Simulation summary

Compound  Space group  System  Method  Result  experiment
Al2BiYO6  R3, No. 146  -  r²SCAN  K0 164 GPa  -
Al2TlN2  P3m1, No. 156  -  r²SCAN  enthalpy of formation -1.07 eV atom⁻¹  -
TaFeLaCaO6  Pc, No. 7  -  r2SCAN+U  density 6.75 g/cm3; signed distance to the hull of all other phases (positive above) -3 meV/atom  -
α-AlLiO2  -  -  r2SCAN+rVV10  shear modulus of elasticity 119 GPa; modulus of elasticity 286 GPa  -
ordered TiSiSe0.5S0.5  P4mm, No. 99  -  r²SCAN  density 4.65 g/cm3; signed distance to the hull of all other phases (positive above) 40 meV/atom; cohesive energy (E_coh) 5.02 eV atom⁻¹; Fermi-level density of states 0.16 per eV per atom  -
RuTa2  I4/mmm, No. 139  -  a learned potential, on a structure that the potential relaxed and DFT didn't  equilibrium volume V0 from ML force field relaxation only (no DFT relaxation) 16.36 A^3/atom; ΔEf with both energy and relaxation from an ML potential instead of DFT -0.278 eV atom⁻¹; ML-potential decomposition energy (negative if stable, structure relaxed by the potential and not by DFT) 52 meV/atom  -
Ni2TbSb2  P4/nmm, No. 129  -  r²SCAN  volume per atom 19.2 A^3/atom  -
PdSn  Pnma  (101) surface  r²SCAN  E_surf 1.05 J/m2  -
Mo3Ti2HfC6  P6_3/mcm, No. 193  (11-20)-oriented surface  r²SCAN  E_surf 2.87 J/m2  -
BiCa3I3  Pm-3m, No. 221  -  DD-RSH-CAM with spin-orbit coupling  calculated DD-RSH-CAM minimum direct gap minus fundamental gap 0.00 eV  -
Li2O  Pnma, No. 62  -  r²SCAN  density 2.19 g/cm3; signed distance to the hull of all other phases (positive above) 89 meV/atom; cohesive energy (E_coh) 3.89 eV atom⁻¹  Li2O (Fm-3m): cohesive energy = 4.16 eV per atom; Li2O (cubic, Fm-3m): density = 2.02 g/cm³ (298 K)
PbRh2Lu  Fm-3m, No. 225  (110)-oriented surface  GGA-PBEsol  E_surf 1.09 J/m2  -
Tl2Zr3B4  R-3m, No. 166  -  r²SCAN  volume per atom 16.2 A^3/atom  -
Be3ZnSe4  I-42m, No. 121  -  r2SCAN+rVV10  volume per atom 18.4 A^3/atom  -
Ir4Pt2PbLiNaB7N7Te12  P3, No. 143  -  HSE  calculated E_gap 0.35 eV  -
α-GaTe  -  -  r2SCAN+D4  magnetic moment 0.00 μ_B/atom  -